DFT results

r2SCAN+rVV10 gives the reaction Al-O + CH3OH → Al-OCH3 + H-O of one molecule with one Al-O bond in LaAlO3 with an amorphous structure (at one 1.81 Å bond picked as typical, with the attacked Al bonded to 4 O, and the leaving O to 2 Al and 2 La at angles of 94°, 97° and 158° to the bond, with the molecule beside it, before it reacts) (remark: a learned potential made the glass; other bonds change too) a leaving-group distance d(Al–O_lg) at the attacked Al of 1.79 Å, an Al···O separation of the attacked centre and the guest molecule's O of 2.78 Å, a separation between the incoming molecule's O and the transferred H of 1.11 Å and a d(O_leaving–H_transferred) of 3.82 Å.
HSE06-D3(BJ)//r2SCAN+rVV10 gives the reaction SiH2Cl2(g) + H* → SiH2Cl* + HCl(g) (exchange with a surface group; the molecule's Cl atom bonds to the surface group's H atom, and the rest of the molecule stays on the surface) at a surface N atom on AlN(000-1) covered with H (H atop 3 of 4 outermost atoms, 1.00 nm² lateral cell) (remark: not checked against measurements) an E_ads before reaction (negative = bound) of -1.88 eV, a reaction energy with reactants and products at infinite separation of -0.03 eV, a net energy change for adsorption plus surface reaction, starting from separated reactants and excluding product desorption of -0.35 eV and a desorption energy of the gas-phase product of 0.32 eV.
HSE06 on r2SCAN+rVV10 geometries gives Na-Al codoped zincblende ZnO with 4.17% and 4.17% of the cations replaced, respectively (cell and ions relaxed to zero stress, single Zn44Na2Al2O48 SQS cell) (remark: not checked against measurements) a valence band top measured from that of the wurtzite phase, using anion alignment of 0.33 eV and an E_CBM − E_CBM(wurtzite), aligned at the anions of -0.13 eV.
HISS predicts that Na_i-Ge_Si in alpha-quartz silicon dioxide (P3221) (spin state with total moment 0 μB for defect charge +1 and 1 μB for defect charge 0, metastable form of the defect at charge 0) (remark: one charge is never the lowest (negative U); such values missed their lab check) has a structural relaxation energy of the q = +1 state from the atomic positions of the q = 0 state of 2.80 eV, a HR factor, q = +1, starting at the q = 0 geometry of 96, a ħΩ (charge +1, +1/0 configuration coordinate) of 27 meV, a ħΩ (charge 0, +1/0 configuration coordinate) of 30 meV and an emission bandwidth at 0 K for hole capture by a center of charge 0 of 0.74 eV.
rev-vdW-DF2 predicts that Ru(Me-amd)(CO) adsorbed on Ru(10-15) precovered with 11.8 O per nm² (1.35 nm² cell, Me-amd: N,N'-dimethylacetamidinate) (remark: this method missed its lab check on clean surfaces; the search may have missed a lower arrangement of the layer) has a formation energy with Ru(s), CH4(g), NH3(g), H2O(g) and H2(g) as reference species of 5.70 eV.
BEEF-vdW on rev-vdW-DF2 geometries predicts that an ordered monolayer of the alcohol C10H5F17O (R-OH → RO* + H*, R = 1H,1H,2H,2H-perfluorodecyl, H* on a surface anion) on bare wurtzite ZnO(10-10) (remark: not checked against measurements; a small difference, which magnifies errors; at one density or more, protons moved, so the layer isn't quite the equation's product) has a reaction energy per additional molecule as coverage goes from 1.99 to 2.39 nm⁻² (negative if favourable) of -1.5 eV and a reaction energy per additional molecule as coverage goes from 2.39 to 2.98 nm⁻² (negative if favourable) of -2.1 eV.
B2GP-PLYP-D3(BJ)//ωB97X-D3(BJ) predicts that the gas-phase dissociative ionization e⁻ + GaMe2(iPr-amd) → GaMe2 + iPr-amd⁺ (rearranged) + 2 e⁻ (iPr-amd: N,N'-diisopropylacetamidinato) (remark: not checked against measurements) has a reaction threshold energy from thermochemistry at 0 K of 9.88 eV.
rev-vdW-DF2 gives a bilayer of SnSSe (S-Sn-Se from the bottom) on GaSe in AbbA AbC stacking (sites lettered from the bottom, anions in capitals, strained to a common lattice) (remark: not checked against measurements) an electrostatic potential step Δφ across the slab (vacuum above minus below) of 254.4 mV.
r2SCAN+rVV10 predicts that rock-salt MgO with 2 Sc for Mg and 1 Mg vacancy in 16 formula units (lowest arrangement found, stress-free, space group Fmm2) (remark: not checked against measurements) has an effective co-ordination number of scandium of 5.9, a maximum Sc displacement from the ideal position of 0.12 Å and a maximum O displacement from the ideal position of 0.12 Å.
r2SCAN ΔSCF on HSE06 geometries gives an Al atom (bonded to 3 N at 1.81 Å; 2.4 Å from the defect's centre; 6.0 Å into the Al0.25Ga0.75N from the interface at the N face (000-1) of GaN) at an N vacancy (charge +3; 6.1 Å into the Al0.25Ga0.75N from the interface at the Ga face (0001) of GaN) in a stack of pseudomorphic Al0.25Ga0.75N/GaN(0001) (remark: atoms' shifts narrowly missed their lab check; one small model of the interface; the alloy is an ordered stand-in; a final state kept from drawing electrons into an empty level; the frozen core made Al's shifts 12% off in test molecules) an Al 2p core-level shift relative to the mean binding energy inside defect-free Al0.25Ga0.75N of 1.67 eV.
optB86b-vdW predicts that a PtSSe/HfS2 van der Waals bilayer in AbC CbA stacking, upper PtSSe layer with Se facing HfS2, S facing vacuum and Pt in between (stacking sequence read from the bottom up, capital letters denote anions, lattice-matched by strain) (remark: not checked against measurements; sensitive to the choice of valence shells) has a total energy relative to the AbC AcB stacking of 73.60 meV per unit cell and a distance from the top atomic plane of the lower layer to the bottom atomic plane of the upper layer of 3.596 Å.
r2SCAN with HSE06 band edges gives Ag_i in alpha-tellurium dioxide (remark: a lower state may be missing) a lowest stable charge state of -1 e.
r2SCAN molecular dynamics predicts that a recoiling Sb atom in Sb2Te3 (tetradymite structure, bonded to 6 Te, 140-atom cell at 0 K, at r2SCAN+rVV10's lattice, kicked about 3° off the line of one of its bonds, away from that neighbour, 3° from pointing at a bonded neighbour, 127° from the c axis, on a line that passes 0.2 Å from the Te atom 3.2 Å ahead, one trajectory after a recoil of 22.6 eV) has a time at which the potential energy reaches its maximum of 302.4 fs, a displacement of the primary knock-on atom from its lattice site at maximum potential energy of 0.07 Å, a Sb–Sb distance of closest approach in the simulation cell of 2.62 Å, a Sb–Te distance of closest approach in the simulation cell of 1.89 Å and a Te–Te distance of closest approach in the simulation cell of 2.05 Å.
r²SCAN gives a free-standing [100] nanowire (d = 2.04 nm) of molybdenum disilicide (MoSi2) (I4/mmm) (wire stoichiometry Mo26Si52, 78 atoms in the 1D unit cell) a fraction of bulk bonds broken in the ideal cut (bond cutoff 3.13 Å) of 13 % and a proportion of under-coordinated atoms in the unrelaxed, as-cut geometry of 37 %.
ωB97M-V//r2SCAN+rVV10 predicts that the reaction La* + Htfac(g) → La(tfac)* + H* (on O) (tfac = trifluoroacetylacetonate) at a top La atom (originally bonded to 6 O) on bare h-La2O3(0001) slab (A = 1.20 nm² per surface cell) (remark: not checked against measurements) has a ΔE_uptake of the ligand of -2.20 eV.
PBEsol predicts that Ta at the Cu(111)/C-terminated 3C-SiC(-1-1-1) coincidence interface (1 solute per 0.72 nm², 13:9 surface unit cell match, twist angle 13.9°, SiC strain -1.4% and -1.4%) (remark: the same calculation in r2SCAN missed its lab check; an idealized interface, with no sites tried inside the SiC; includes a transfer of charge that parted faces wouldn't have) has a Rice-Wang embrittlement energy per solute atom, signed negative for embrittlers and positive for cohesion enhancers, solute ending up on the SiC fracture surface of -1.38 eV.
DD-PBE0 on HSE06 geometries gives Al on Mg's site next to Ti on Mg's site in MgO (Fm-3m) (charge +1, spin 1, about C2v symmetry, nucleus: O with 1 Al at 1.96 Å, 4 Mg at 2.08 to 2.30 Å and 1 Ti at 2.16 Å, 2.16 Å from the atom with the most spin, mean of 2 alike) an isotropic part of the ¹⁷O hyperfine tensor of 1.43 MHz, an anisotropic ¹⁷O hyperfine coupling constant b (A∥ = a + 2b) of 1.00 MHz, a ¹⁷O quadrupole coupling constant of -1.38 MHz and a net unpaired spin inside the atomic Voronoi polyhedron of 0.038 electrons.
HSE06 predicts that interstitial-type C defect near the boundary of non-crystalline Al2O3 on non-crystalline InGaZn4O7 (5.7 Å into the amorphous InGaZn4O7 from interface 2, bonded to 3 O at charge +4, bonded to 1 In + 2 O at charge +2, Fermi level at the VBM of amorphous InGaZn4O7, against graphite) (remark: one site in one model; not checked against measurements) has a defect formation energy in charge state +2 of -2.30 eV.
HSE06 on r2SCAN+rVV10 geometries gives AlN (wurtzite), Ga content 8.33% and Y content 8.33% of cation sites (stress-free, one Al40Ga4Y4N48 SQS, most favourable unconstrained ferroelectric reversal path identified in a cell of 48 f.u.) a calculated band gap (at the transition state) of 4.39 eV.
r2SCAN+rVV10 predicts that the H2O2 + chlorinated monoclinic HfO2(-111) system with 2.3 terminal and 6.9 bridging Cl per nm² (associative (non-dissociative) adsorption at 0.76 nm⁻²) has a distortion energy of the surface on adsorption of 0.10 eV, an adsorbate contribution to the deformation energy of 0.01 eV, an adsorbate-surface interaction energy E_int at the adsorbed geometry of -0.56 eV, a nonlocal dispersion contribution to the adsorption energy of -0.16 eV, a ΔZPE_ads of 0.05 eV and a maximum harmonic frequency of the adsorbate of 3756 cm⁻¹.
HSE06 predicts that v_C-Sc_Si in 4H-silicon carbide (P63mc) (4H polytype, charge 0, spin 1/2, on the hexagonal site of C and the quasi-cubic site of Si, about Cs symmetry, nucleus: Si with 4 C at 1.88 to 1.91 Å, 3.0 Å from the atom with the most spin) (remark: the isotropic part lacks core polarization) has a ²⁹Si A-tensor principal component of least magnitude of -26.7 MHz, an intermediate-magnitude principal value of the ²⁹Si hyperfine tensor of -27.6 MHz and a largest-magnitude principal component of A(²⁹Si) of -37.5 MHz.
r2SCAN+rVV10 with spin–orbit coupling predicts that isolated Cr adatom on an unsupported InSe monolayer (remark: such values missed their lab check) has a (2+/+) charge transition level above the VBM of -0.45 eV, a (2+/+) charge transition level below the CBM of 2.50 eV, a position of the +2/+1 defect transition level relative to E_vac of -6.69 eV, a (+/0) charge transition level above the VBM of 1.27 eV, a (+/0) charge transition level below the CBM of 0.78 eV and a position of the +1/0 defect transition level relative to E_vac of -4.97 eV.
RPBE on rescaled r2SCAN geometries gives He bound to the Si vacancy in titanium disilicide (TiSi2) (Cmcm) (lowest in energy of the symmetry-distinct Si sites) (remark: not checked against measurements) a log10 of the vacancy-to-host-atom ratio at which half of the helium is trapped at 100 °C of -31.4, a log10 of the vacancy-to-host-atom ratio at which half of the helium is trapped at 400 °C of -17.9 and a log10 of the vacancy-to-host-atom ratio at which half of the helium is trapped at 800 °C of -11.7.
r²SCAN predicts that a free-standing [110] nanowire (d = 1.94 nm) of nickel monoaluminide (NiAl) (Pm-3m) (102 atoms per unit cell, composition Al51Ni51, T = 300 K, transport along the wire axis) (remark: not checked against measurements) has a ballistic quantum conductance at ΔEF = -0.2 eV of 22.3 G₀, a ballistic quantum conductance at ΔEF = -0.1 eV of 22.9 G₀, a ballistic quantum conductance at ΔEF = +0.1 eV of 21.5 G₀ and a ballistic quantum conductance at ΔEF = +0.2 eV of 23.1 G₀.